Calculated properties

Si vacancy near the SiO2/4H-SiC(1-100) interface, 4H-SiC side of interface 2, depth 3.8 Å, site with 4 C neighbors
functional: TASK
remark: one site in one model; the defect moves or rebonds away from this site; the same calculation in HSE06 missed its lab check
defect level (+2/+1) above EV of 4H-SiC: 0.96 eV
defect level (+1/0) above EV of 4H-SiC: 1.72 eV
defect level (0/-2) above EV of 4H-SiC: 1.59 eV